{"formula": "MoO2F2", "sg": "Cmcm", "case": "at 300 K", "xc": "r²SCAN+rVV10", "median velocity of phonons carrying heat along the best-conducting direction [km/s]": 2.3, "median relaxation time of heat-carrying phonons along the highest-κ direction [ps]": 1.8}
{"formula": "tetragonal Sr3CaMn2O5S2", "sg": "I-4m2, no. 119", "case": "at 600 K", "xc": "r²SCAN", "median group velocity of heat-carrying phonons along the direction of lowest thermal conductivity [km/s]": 2.6, "median lifetime of heat-carrying phonons along the direction of lowest thermal conductivity [ps]": 15}
{"formula": "monoclinic CrNbSe4S", "sg": "P2_1/m, no. 11", "case": "at 600 K", "xc": "r²SCAN+rVV10", "median velocity of phonons carrying heat along the best-conducting direction [km/s]": 1.7, "median relaxation time of heat-carrying phonons along the highest-κ direction [ps]": 7.1}
{"formula": "monoclinic Al4SiO8", "sg": "C2/m, no. 12", "case": "at 600 K", "xc": "r²SCAN", "median group velocity of heat-carrying phonons along the direction of lowest thermal conductivity [km/s]": 3.7, "median lifetime of heat-carrying phonons along the direction of lowest thermal conductivity [ps]": 4.3}
{"formula": "hexagonal Nb3Te4", "sg": "P6_3/m, no. 176", "case": "at 300 K", "xc": "r²SCAN+rVV10", "median group velocity of heat-carrying phonons along the direction of lowest thermal conductivity [km/s]": 1.6, "median lifetime of heat-carrying phonons along the direction of lowest thermal conductivity [ps]": 24}
{"formula": "monoclinic AgInW2O8", "sg": "C2/c, no. 15", "case": "at 300 K", "xc": "r²SCAN", "median velocity of phonons carrying heat along the best-conducting direction [km/s]": 2.0, "median relaxation time of heat-carrying phonons along the highest-κ direction [ps]": 11}
{"formula": "1T-PtSe2", "case": "at 300 K", "xc": "r²SCAN+rVV10", "median group velocity of heat-carrying phonons along the direction of lowest thermal conductivity [km/s]": 0.68, "median lifetime of heat-carrying phonons along the direction of lowest thermal conductivity [ps]": 41}
{"formula": "orthorhombic CsGdZnTe3", "sg": "Cmcm, no. 63", "case": "at 300 K", "xc": "r²SCAN+rVV10", "median velocity of phonons carrying heat along the best-conducting direction [km/s]": 1.2, "median relaxation time of heat-carrying phonons along the highest-κ direction [ps]": 12}
{"formula": "Ba2AlGeP", "sg": "P21/m", "case": "at 600 K", "xc": "r²SCAN+rVV10", "median velocity of phonons carrying heat along the best-conducting direction [km/s]": 1.5, "median relaxation time of heat-carrying phonons along the highest-κ direction [ps]": 4.7}
{"formula": "hexagonal WSeS", "sg": "P-6m2, no. 187", "case": "at 300 K", "xc": "r²SCAN+rVV10", "median group velocity of heat-carrying phonons along the direction of lowest thermal conductivity [km/s]": 1.3, "median lifetime of heat-carrying phonons along the direction of lowest thermal conductivity [ps]": 85}
{"formula": "MgAl2Se4", "sg": "R-3m", "case": "at 600 K", "xc": "r²SCAN+rVV10", "median velocity of phonons carrying heat along the best-conducting direction [km/s]": 1.9, "median relaxation time of heat-carrying phonons along the highest-κ direction [ps]": 7.0}
{"formula": "orthorhombic SrCr2O4", "sg": "Pmmn, no. 59", "case": "at 300 K", "xc": "r²SCAN+U", "median velocity of phonons carrying heat along the best-conducting direction [km/s]": 3.1, "median relaxation time of heat-carrying phonons along the highest-κ direction [ps]": 7.6}
{"formula": "monoclinic SrAuScS3", "sg": "P2_1/m, no. 11", "case": "at 600 K", "xc": "r²SCAN", "median velocity of phonons carrying heat along the best-conducting direction [km/s]": 1.6, "median relaxation time of heat-carrying phonons along the highest-κ direction [ps]": 2.3}
{"formula": "orthorhombic YPS", "sg": "Pnma, no. 62", "case": "at 300 K", "xc": "r²SCAN", "median velocity of phonons carrying heat along the best-conducting direction [km/s]": 2.2, "median relaxation time of heat-carrying phonons along the highest-κ direction [ps]": 7.2}
{"formula": "monoclinic Pt2CrSe6", "sg": "C2/m, no. 12", "case": "at 600 K", "xc": "r²SCAN+rVV10", "median group velocity of heat-carrying phonons along the direction of lowest thermal conductivity [km/s]": 0.90, "median lifetime of heat-carrying phonons along the direction of lowest thermal conductivity [ps]": 17}
{"formula": "monoclinic Sn5Se7", "sg": "C2/m, no. 12", "case": "at 300 K", "xc": "r²SCAN+rVV10", "median group velocity of heat-carrying phonons along the direction of lowest thermal conductivity [km/s]": 0.89, "median lifetime of heat-carrying phonons along the direction of lowest thermal conductivity [ps]": 12}